Calculated properties

- Cl at the asymmetric 60° grain boundary (-9 3 4)/(-5 -1 20) in C11b MoSi2, lowest-lying configuration found, 3.32 solute atoms nm⁻²: RPBE (remark: not checked against measurements; the solute changed the boundary's structure; a lower structure may exist) segregation energy averaged over the solute atoms (from the most favourable site in bulk MoSi2, negative for binding) -7.26 eV